| Formula | Symmetry | System | Functional | Remark | Result |
|---|---|---|---|---|---|
| Co₃FeMnPt₃ | P4mm, #99 | - | PBEsol | - | density 14.38 g/cm³; mean distance to the nearest neighbour 2.516 Å; lattice constant a 3.746 Å; lattice constant c 7.183 Å; mean distance from the Pt site to its 12 nearest neighbours 2.671 Å |
| ordered Sn₀.₅Si₀.₅S₀.₅Se₁.₅ | - | 2D sheet, both in-plane lattice constants changed by +2.4% | HSE06 | doubtful | ionization energy 6.34 eV |